First-principles data

BAl$_{3}$P$_{3}$As (space group Pm, No. 6)
functional: MACE-MPA-0 (machine-learned potential)
arithmetic mean of the Voigt and Reuss shear moduli: 36.48 GPa
Young's modulus (Voigt–Reuss–Hill average): 95.83 GPa
ν (Hill average): 0.313
calculated Vickers hardness (empirical relation): 5.509 GPa
aggregate compressional wave velocity V$_{P}$: 6.928 km s⁻¹
transverse sound velocity v$_{t}$ of the polycrystalline aggregate: 3.612 km s⁻¹